Calculated properties

orthorhombic Ni2SnSb [Pmmn, orthorhombic], antimony-site cadmium, substituted fraction x = 1/8 by r²SCAN -> unit cell dimension a 3.950 Å, unit-cell parameter b 5.049 Å, length of lattice vector c 6.816 Å, doped-site bond distance d_avg, averaged over the 6 nearest neighbours 2.656 Å, per-atom volume change ΔV/V_0 -0.060 %